First-principles data

With GGA-PBEsol, we obtain for double perovskite Ba2TmNbO6 an energy to promote an f electron to empty band states (Hubbard-I limit) of 5.0 eV.